At the r2SCAN level, a periodically ordered alloy containing 1 Mo_Cu per 16 Cu lattice sites in copper in Fm-3m (neutral Cu15Mo cell of space group Im-3m, uniaxial tension along [110], other stress components relaxed) (remark: run without spin, though a magnetic state lies lower at the highest stress) shows a ΔV/V0 at 1% tensile strain of 0.3 %, a ΔV/V0 at 2.5% tensile strain of 0.6 %, a ΔV/V0 at 5% tensile strain of 1.1 %, a ΔV/V0 at 6.2% tensile strain of 1.2 %, a ΔV/V0 at 6.9% tensile strain of 1.2 % and a ΔV/V0 at 7.5% tensile strain of 1.2 %.